DFT results

PET-OMat-S (machine-learned potential) predicts that cubic InB3N4 (P-43m) (pressure: 12 GPa) has a V/N of 8 Å^3/atom.
PBEsol+D3(BJ) predicts that rhombohedral ordered Cd0.2Zn0.8O (R3m) (remark: doubtful: the gap is so narrow that the bands may be crossed or inverted) has a theoretical minimum direct band gap of 0.106 eV.
DD-r2SCANH predicts that trigonal HfW2O8 (hafnium tungstate) (P-3m1) ((0001) plane strained biaxially by -0.8%) has a theoretical minimum direct band gap of 6.852 eV.
optB86b-vdW gives orthorhombic SnHgSeTe (Pmc21) a V/N of 28 Å^3/atom.